First-principles data

| crystal | symmetry | case | method | remark | result |
|---|---|---|---|---|---|
| YScAg4 | Cmmm | (100)-oriented surface, film thickness 5.1 Å | rev-vdW-DF2 | - | electronic density of states near the Fermi level (within about 0.2 eV) 0.956 states/eV per atom |
| ordered AlAs0.25Sb0.75 | I-42m | neutral vacant antimony site (VSb) (site 3 of 3), cell size N_atoms = 32 | LDA | doubtful | total spin moment per cell 0.266 μ_B; largest on-site spin moment 0.069 μ_B |